At the r²SCAN level, Ta [#229] (relaxed [111] tensile loading at a fixed hydrostatic pressure of 4 GPa, with the pressurized crystal as the stress and strain reference) (remark: the structure may change to another form before the highest stress; past the first instability in r2SCAN) shows a d(Ta–Ta) (most elongated Ta–Ta bond, tensile strain ε = 37.5%) of 3.908 Å, a d(Ta–Ta) (most elongated Ta–Ta bond, tensile strain ε = 40%) of 3.979 Å and a d(Ta–Ta) (most elongated Ta–Ta bond, tensile strain ε = 42.5%) of 4.050 Å.